Simulation summary

Ti<sub>6</sub>Si<sub>6</sub>C<sub>11</sub>As (space group Cm), far pair | DFT (PBEsol) | minimum distance between the two arsenic atoms 5.756 Å